With a collision-limit estimate on ωB97M(2)//PBE0-D3(BJ), we obtain for the gas-phase reaction Ir(acac)(chd) → Ir(chd) + acac (acac: acetylacetonato, chd: 1,3-cyclohexadiene) (remark: not checked against measurements) a log10 k_∞ (s⁻¹), upper bound, 200 °C of -35.5, a log10 k_∞ (s⁻¹), upper bound, 300 °C of -25.5 and a log10 k_∞ (s⁻¹), upper bound, 400 °C of -18.5.

Calculations on the gas-phase reaction ZrCp2(NEtMe)2 → ZrCp2(NEtMe) + NEtMe with a collision-limit estimate on ωB97M-V//PBE0-D3(BJ) (remark: not checked against measurements) yield a log10 k_∞ (s⁻¹), upper bound, 200 °C of -10.4, a log10 k_∞ (s⁻¹), upper bound, 300 °C of -4.9 and a log10 k_∞ (s⁻¹), upper bound, 400 °C of -1.1.

With a collision-limit estimate on CCSD(T)//PBE0-D3(BJ), we obtain for the gas-phase reaction SiEt4 → SiEt3 + Et (remark: not checked against measurements) a log10 k_∞ (s⁻¹), upper bound, 200 °C of -19.7, a log10 k_∞ (s⁻¹), upper bound, 300 °C of -12.6 and a log10 k_∞ (s⁻¹), upper bound, 400 °C of -7.6.

Calculations on the gas-phase reaction SiH3(OCH2CF3) → SiH3 + OCH2CF3 with a collision-limit estimate on ωB97M(2)//PBE0-D3(BJ) (remark: not checked against measurements) yield a log10 k_∞ (s⁻¹), upper bound, 200 °C of -32.9, a log10 k_∞ (s⁻¹), upper bound, 300 °C of -23.8 and a log10 k_∞ (s⁻¹), upper bound, 400 °C of -17.5.

With a collision-limit estimate on ωB97M(2)//PBE0-D3(BJ), we obtain for the gas-phase reaction [LaMe3]2 → 2 LaMe3 (remark: not checked against measurements) a log10 k_∞ (s⁻¹), upper bound, 200 °C of -6.9, a log10 k_∞ (s⁻¹), upper bound, 300 °C of -2.4 and a log10 k_∞ (s⁻¹), upper bound, 400 °C of 0.7.

With a collision-limit estimate on ωB97M-V//PBE0-D3(BJ), we obtain for the gas-phase reaction Ru(CO)4(thf) → Ru(CO)4 + THF (thf: tetrahydrofuran) (remark: not checked against measurements) a log10 k_∞ (s⁻¹), upper bound, 200 °C of 11.6 and a log10 k_∞ (s⁻¹), upper bound, 300 °C of 12.9.

With a collision-limit estimate on PBE0-D3(BJ), we obtain for the gas-phase reaction TeF → Te + F (remark: not checked against measurements; spin-orbit coupling is treated only roughly) a log10 k_∞ (s⁻¹), upper bound, 200 °C of -22.2, a log10 k_∞ (s⁻¹), upper bound, 300 °C of -15.7 and a log10 k_∞ (s⁻¹), upper bound, 400 °C of -11.1.

With a collision-limit estimate on CCSD(T)//PBE0-D3(BJ), we obtain for the gas-phase reaction MgCp(iBu) → MgCp + iBu (remark: not checked against measurements) a log10 k_∞ (s⁻¹), upper bound, 200 °C of -9.4, a log10 k_∞ (s⁻¹), upper bound, 300 °C of -4.4 and a log10 k_∞ (s⁻¹), upper bound, 400 °C of -0.9.

With a collision-limit estimate on r²SCAN-D4//PBE0-D3(BJ), we obtain for the gas-phase reaction [Zn(NHMe)2]2 → 2 Zn(NHMe)2 (remark: not checked against measurements) a log10 k_∞ (s⁻¹), upper bound, 200 °C of 3.3, a log10 k_∞ (s⁻¹), upper bound, 300 °C of 6.1 and a log10 k_∞ (s⁻¹), upper bound, 400 °C of 8.1.

With a collision-limit estimate on PBE0-D3(BJ), we obtain for the gas-phase reaction Rh(allyl)3 → Rh(allyl)2 + allyl (remark: not checked against measurements) a log10 k_∞ (s⁻¹), upper bound, 200 °C of -1.7, a log10 k_∞ (s⁻¹), upper bound, 300 °C of 2.0 and a log10 k_∞ (s⁻¹), upper bound, 400 °C of 4.6.

Calculations on the gas-phase reaction BHBr2 → BBr2 + H with a collision-limit estimate on r²SCAN-D4//PBE0-D3(BJ) (remark: not checked against measurements) yield a log10 k_∞ (s⁻¹), upper bound, 200 °C of -28.4, a log10 k_∞ (s⁻¹), upper bound, 300 °C of -20.5 and a log10 k_∞ (s⁻¹), upper bound, 400 °C of -15.0.

With a collision-limit estimate on ωB97M(2)//PBE0-D3(BJ), we obtain for the gas-phase reaction Ta(NMe2)2 → Ta(NMe2) + NMe2 (remark: not checked against measurements) a log10 k_∞ (s⁻¹), upper bound, 200 °C of -26.0, a log10 k_∞ (s⁻¹), upper bound, 300 °C of -18.1 and a log10 k_∞ (s⁻¹), upper bound, 400 °C of -12.5.

With a collision-limit estimate on CCSD(T)//PBE0-D3(BJ), we obtain for the gas-phase reaction PbEt2 → PbEt + Et (remark: not checked against measurements) a log10 k_∞ (s⁻¹), upper bound, 200 °C of 1.3, a log10 k_∞ (s⁻¹), upper bound, 300 °C of 4.5 and a log10 k_∞ (s⁻¹), upper bound, 400 °C of 6.8.

With a collision-limit estimate on ωB97M(2)//PBE0-D3(BJ), we obtain for the gas-phase reaction [ScF3]2 → 2 ScF3 (remark: not checked against measurements) a log10 k_∞ (s⁻¹), upper bound, 200 °C of -8.9, a log10 k_∞ (s⁻¹), upper bound, 300 °C of -4.1 and a log10 k_∞ (s⁻¹), upper bound, 400 °C of -0.8.

With a collision-limit estimate on ωB97M-V//PBE0-D3(BJ), we obtain for the gas-phase reaction YCl2(SH) → YCl2 + SH (remark: not checked against measurements) a log10 k_∞ (s⁻¹), upper bound, 200 °C of -26.6, a log10 k_∞ (s⁻¹), upper bound, 300 °C of -18.9 and a log10 k_∞ (s⁻¹), upper bound, 400 °C of -13.6.

With a collision-limit estimate on PBE0-D3(BJ), we obtain for the gas-phase reaction GaCl2(OtBu) → GaCl(OtBu) + Cl (remark: not checked against measurements) a log10 k_∞ (s⁻¹), upper bound, 200 °C of -27.2, a log10 k_∞ (s⁻¹), upper bound, 300 °C of -19.5 and a log10 k_∞ (s⁻¹), upper bound, 400 °C of -14.1.

Calculations on the gas-phase reaction HfF4(NH3) → HfF4 + NH3 with a collision-limit estimate on r²SCAN-D4//PBE0-D3(BJ) (remark: not checked against measurements) yield a log10 k_∞ (s⁻¹), upper bound, 200 °C of 5.9, a log10 k_∞ (s⁻¹), upper bound, 300 °C of 7.8 and a log10 k_∞ (s⁻¹), upper bound, 400 °C of 9.1.

Calculations on the gas-phase reaction ZrCl2(NMe2)2 → ZrCl(NMe2)2 + Cl with a collision-limit estimate on r²SCAN-D4//PBE0-D3(BJ) (remark: not checked against measurements) yield a log10 k_∞ (s⁻¹), upper bound, 200 °C of -39.2, a log10 k_∞ (s⁻¹), upper bound, 300 °C of -29.4 and a log10 k_∞ (s⁻¹), upper bound, 400 °C of -22.6.

With a collision-limit estimate on ωB97M-V//PBE0-D3(BJ), we obtain for the gas-phase reaction CuCp(NMe3) → CuCp + NMe3 (remark: not checked against measurements; unsure, as CCSD(T) disagrees) a log10 k_∞ (s⁻¹), upper bound, 200 °C of 1.1, a log10 k_∞ (s⁻¹), upper bound, 300 °C of 3.9 and a log10 k_∞ (s⁻¹), upper bound, 400 °C of 5.9.

Calculations on the gas-phase reaction TeCl(OtBu) → TeCl + OtBu with a collision-limit estimate on ωB97M(2)//PBE0-D3(BJ) (remark: not checked against measurements; spin-orbit coupling is treated only roughly) yield a log10 k_∞ (s⁻¹), upper bound, 200 °C of -7.6, a log10 k_∞ (s⁻¹), upper bound, 300 °C of -3.1 and a log10 k_∞ (s⁻¹), upper bound, 400 °C of 0.1.

Calculations on the gas-phase reaction SnCl4(thf) → SnCl4 + THF (thf: tetrahydrofuran) with a collision-limit estimate on ωB97M(2)//PBE0-D3(BJ) (remark: not checked against measurements) yield a log10 k_∞ (s⁻¹), upper bound, 200 °C of 12.2.

Calculations on the gas-phase reaction RhCp(C2H4)(CO) → RhCp(CO) + C2H4 with a collision-limit estimate on r²SCAN-D4//PBE0-D3(BJ) (remark: not checked against measurements; the program warned about an electronic state; a ground state's spin is unsure) yield a log10 k_∞ (s⁻¹), upper bound, 200 °C of -4.5, a log10 k_∞ (s⁻¹), upper bound, 300 °C of -0.5 and a log10 k_∞ (s⁻¹), upper bound, 400 °C of 2.3.

Calculations on the gas-phase reaction Cu(nacnac)2 → Cu(nacnac) + nacnac (nacnac: N,N'-dimethyl-2,4-pentanediiminato) with a collision-limit estimate on r²SCAN-D4//PBE0-D3(BJ) (remark: not checked against measurements) yield a log10 k_∞ (s⁻¹), upper bound, 200 °C of -8.2, a log10 k_∞ (s⁻¹), upper bound, 300 °C of -3.1 and a log10 k_∞ (s⁻¹), upper bound, 400 °C of 0.5.

Calculations on the gas-phase reaction Mo(MeCp)(CO)2(NO) → Mo(MeCp)(CO)(NO) + CO with a collision-limit estimate on PBE0-D3(BJ) (remark: not checked against measurements) yield a log10 k_∞ (s⁻¹), upper bound, 200 °C of -7.2, a log10 k_∞ (s⁻¹), upper bound, 300 °C of -2.8 and a log10 k_∞ (s⁻¹), upper bound, 400 °C of 0.3.